Simulation summary

vdW-DF2 predicts that InO₄P (space group F-43m) has a Poisson's ratio from the Hill-averaged bulk and shear moduli of 0.477, an isotropic aggregate VP of 5.931 km/s, a polycrystalline transverse sound velocity of 1.251 km/s and an elastic-constant Debye temperature TD of 147.3 K. HSEsol predicts that C₂SiTi (space group P-4m2) (uniaxial [110] strain of -0.5%) has a calculated min. direct gap of 1.537 eV. HSE06+BSE gives Li₂O₃Sn (space group Cmmm) an exciton binding energy (lowest direct state) of 0.515 eV, an E_opt (first bright exciton) of 3.992 eV and a n_BSE(589 nm) of 1.897. PBEsol+SOC gives AlPd₂Pt (space group P4/mmm) an average DOS within approximately ±0.2 eV of the Fermi level of 0.554 states/eV per atom and a ⟨vF⟩ of 5.101 10⁵ m/s.